Simulation summary

compound  symmetry  method  result
CuRuO3F  P-1  r²SCAN+U  average Bader charge of Cu 1.30 e; average Bader charge of Ru 2.13 e; average Bader charge of O -0.91 e; average Bader charge of F -0.70 e
CaCuSn2  Cmcm  r2SCAN  magnitude of the Cu quadrupole coupling constant 4.00 MHz; position of the highest-frequency peak in the copper NQR spectrum 2.02 MHz; Sn-site V_zz 12.2 ×10²¹ V/m²; (V_xx − V_yy)/V_zz at the Sn site 0.67